Simulation summary

When Li2NiW2O8 (P-1) (element: O, face: (0 0 1)) is calculated with r2SCAN+U, the energy of a vacancy of O in a face is 4.05 eV.

When BaAuGa(11-24) surface (#194) is calculated with DFT-r2SCAN, the work function is 2.82 eV.

When Ti6Cr7 (#166) is calculated with DFT-PBEsol, the density is 6.15 g/cm³, the energy above competing phases is 58 meV/atom and the states at Fermi level is 0.96 per eV per atom.

When the (100) surface of Cs16Hg8I7Br24Cl (Cm) is calculated with DFT-r2SCAN, the surface energy is 0.09 J/m².

We ran DFT-r2SCAN on Rh3Ge (I4/mcm) and found that its net magnetic moment is 0.00 μB per atom.

When CaBi2O4 (#12) is calculated with DFT-r2SCAN, the volume is 17.3 Å³ per atom.

We ran DFT-r2SCAN on V3AsTe3(23-51) surface (#176) and found that its surface energy is 0.69 J/m².

When Pb6InTe8(10-14) surface (#148) is calculated with r2SCAN+rVV10, the surface energy is 0.22 J/m².